{"compound": "4H-SiC", "space_group": "P63mc", "system": "B on C's site next to Ge on Si's site, in its lowest form at each charge", "method": "DFT-HSE06", "remark": "not checked against measurements", "transition level above valence band (0/-1) [eV]": 0.70, "pressure coefficient of the transition level's height above the valence band (0/-1) [meV/GPa]": 3, "pressure coefficient of the transition level's depth below the conduction band (0/-1) [meV/GPa]": -1}
{"compound": "ZrSiO4", "space_group": "I41/amd", "system": "Ag on Si's site", "method": "r2SCAN with HSE06 band edges", "remark": "less sure for a partly filled d or f shell; the host's gap may be too narrow", "transition level above valence band (-2/-3) [eV]": 4.13, "transition level below conduction band (-2/-3) [eV]": 2.32}
{"compound": "wurtzite CdS", "system": "Pd_Cd", "method": "DD-RSH-CAM", "remark": "less sure for a partly filled d or f shell", "transition level above valence band (+1/0) [eV]": 0.65, "transition level below conduction band (+1/0) [eV]": 2.16, "transition level above valence band (0/-1) [eV]": 1.88, "transition level below conduction band (0/-1) [eV]": 0.93}
{"compound": "HfZrO4", "space_group": "P-1", "system": "Br on O's site, an ordered alloy, on the 2i site with 1 Hf + 2 Zr + 1 O neighbours at a mean 2.20 Å", "method": "DFT-HSE06", "remark": "the host's gap may be too narrow; this method missed its lab check", "transition level above valence band (+3/+1) [eV]": 1.02, "transition level below conduction band (+3/+1) [eV]": 4.43}
{"compound": "an extra Rh atom in amorphous AlN", "system": "mean over cells' lowest sites", "method": "PBEsol on r2SCAN geometries", "remark": "not checked against measurements; a learned potential made the glass", "transition level above valence band (+1/0) [eV]": 0.96, "transition level above valence band (0/-1) [eV]": 1.07}
{"compound": "Ga3AlP4", "space_group": "P-43m", "system": "F_P, chemically ordered alloy", "method": "DD-RSH-CAM", "remark": "a charge may not be stable", "transition level above valence band (0/-2) [eV]": 2.20, "transition level below conduction band (0/-2) [eV]": 0.18}
{"compound": "Ta_W in free-standing monolayer 2H-WSe2 under 4% biaxial tensile strain", "method": "r2SCAN+rVV10", "remark": "such values missed their lab check", "transition level above valence band (+1/0) [eV]": -0.26, "transition level below conduction band (+1/0) [eV]": 1.37, "transition level relative to the vacuum level (+1/0) [eV]": -5.66, "transition level above valence band (0/-1) [eV]": 0.46, "transition level below conduction band (0/-1) [eV]": 0.66, "transition level relative to the vacuum level (0/-1) [eV]": -4.95}
{"compound": "LiNbO3-type LiTaO3", "system": "substitutional vanadium on the Ta site", "method": "G0W0@r2SCAN + r2SCAN relaxation energies", "remark": "less sure for a partly filled d or f shell; the host's gap is unsure; not converged with the cell's size; not checked against measurements", "transition level above valence band (0/-1) [eV]": 3.30}
{"compound": "single chromium atom adsorbed on a suspended InSe monolayer", "method": "dielectric-dependent range-separated hybrid r2SCAN", "remark": "such values missed their lab check", "transition level above valence band (+1/0) [eV]": 2.08, "transition level below conduction band (+1/0) [eV]": 1.10, "transition level relative to the vacuum level (+1/0) [eV]": -4.87, "transition level above valence band (0/-1) [eV]": 2.95, "transition level below conduction band (0/-1) [eV]": 0.23, "transition level relative to the vacuum level (0/-1) [eV]": -4.00}
{"compound": "GaP", "system": "Sb_Ga, net spin moment: 0 μB for charge +2, 1 μB for charge +1", "method": "HISS", "remark": "this method missed its lab check", "transition level above valence band (+2/+1) [eV]": 1.35, "transition level below conduction band (+2/+1) [eV]": 1.19}
{"compound": "Dy2O3", "space_group": "Ia-3", "system": "Ce_Dy, at the 8a Wyckoff position with 6 O nearest neighbours, average distance 2.28 Å", "method": "r2SCAN with HSE06 band edges", "remark": "less sure for a partly filled d or f shell; the host's gap may be too narrow; not checked against measurements", "transition level above valence band (+1/0) [eV]": 3.42, "transition level below conduction band (+1/0) [eV]": 2.03}
{"compound": "additional nickel atom in the amorphous Al3O3N matrix", "system": "mean over the most stable site of each cell", "method": "PBEsol on r2SCAN geometries", "remark": "not checked against measurements; a learned potential made the glass", "transition level above valence band (+2/+1) [eV]": 1.04, "transition level above valence band (+1/0) [eV]": 1.51}
{"compound": "GaN", "system": "Ge_Ga-N_i associate, net spin moment: 2 μB for charge +2, 1 μB for charge +1", "method": "DFT-HSE06", "remark": "the pair isn't bound at some charges", "transition level above valence band (+2/+1) [eV]": 1.16, "transition level below conduction band (+2/+1) [eV]": 2.05}
{"compound": "added nickel atom in sp²-hybridized amorphous BN", "system": "mean over the most stable site of each cell", "method": "PBEsol on r2SCAN geometries", "remark": "not checked against measurements; the glass is a bond-switching model; inside a band", "transition level above valence band (+2/+1) [eV]": -0.23}
{"compound": "Si", "system": "Te_Si-O_i associate, net spin moment: 0 μB for charge +2, 1 μB for charge +1", "method": "DD-r2SCAN", "transition level above valence band (+2/+1) [eV]": 0.71, "transition level below conduction band (+2/+1) [eV]": 0.44}
{"compound": "cassiterite (SnO2)", "system": "V_O, net spin moment: 1 μB for charge +1, 0 μB for charge 0", "method": "DFT-r2SCAN", "remark": "this method missed its lab check", "transition level above valence band (+1/0) [eV]": 1.53, "transition level below conduction band (+1/0) [eV]": 0.25}
{"compound": "isolated Mo atom dissolved interstitially in a-C:H (H atomic fraction 36%)", "system": "mean over the most stable site of each cell", "method": "r2SCAN+rVV10 on r2SCAN geometries", "remark": "not checked against measurements; the glass is a bond-switching model; an electronic state is unsure; inside a band", "transition level above valence band (+1/0) [eV]": -0.20}
{"compound": "tetragonal perovskite BaTiO3", "system": "Mn_Ba", "method": "DD-RSH-CAM", "remark": "the perfect host is probably unstable at 0 K; less sure for a partly filled d or f shell; this method missed its lab check", "transition level above valence band (+1/0) [eV]": 2.25, "transition level below conduction band (+1/0) [eV]": 2.07, "transition level above valence band (0/-1) [eV]": 3.56, "transition level below conduction band (0/-1) [eV]": 0.76}
{"compound": "AlN", "system": "Mn_Al, net spin moment: 3 μB for charge +1, 4 μB for charge 0", "method": "DD-r2SCAN", "transition level above valence band (+1/0) [eV]": 1.61, "transition level below conduction band (+1/0) [eV]": 5.03}
{"compound": "β-Ga2O3", "space_group": "C2/m", "system": "Ca_Ga-H_i associate, Ga site, CN = 6 (O), d_avg = 2.00 Å, M = 1 μB (q = +1), 0 μB (q = 0)", "method": "DFT-r2SCAN", "remark": "one charge would lose its carrier to a band; this method missed its lab check", "transition level above valence band (+1/0) [eV]": -0.08, "transition level below conduction band (+1/0) [eV]": 3.10}
{"compound": "HfO2", "space_group": "P42/nmc", "system": "Al on Hf's site", "method": "DFT-HSE06", "remark": "the host's gap may be too narrow; not checked against measurements", "transition level above valence band (+1/-1) [eV]": 1.59, "transition level below conduction band (+1/-1) [eV]": 4.74}
{"compound": "Si2CN4", "space_group": "Aea2", "system": "substitutional vanadium on the C site", "method": "DFT-HSE06", "remark": "less sure for a partly filled d or f shell; a charge may not be stable; the host's gap may be too narrow; this method missed its lab check", "transition level above valence band (0/-1) [eV]": 3.88, "transition level below conduction band (0/-1) [eV]": 1.90, "transition level above valence band (-1/-2) [eV]": 3.97, "transition level below conduction band (-1/-2) [eV]": 1.81}
{"compound": "antiferrodistortive SrTiO3", "system": "Re_Ti, net spin moment: 1 μB for charge +2, 2 μB for charge +1", "method": "HISS", "remark": "depends on the cell's size; may include a distortion of the host itself; this method missed its lab check", "transition level above valence band (+2/+1) [eV]": 2.60, "transition level below conduction band (+2/+1) [eV]": 1.46}
{"compound": "Ge", "system": "interstitial vanadium, most stable configuration of each charge state", "method": "DD-r2SCAN", "transition level above valence band (+2/+1) [eV]": 0.30, "pressure coefficient of the transition level's height above the valence band (+2/+1) [meV/GPa]": -13, "pressure coefficient of the transition level's depth below the conduction band (+2/+1) [meV/GPa]": 61}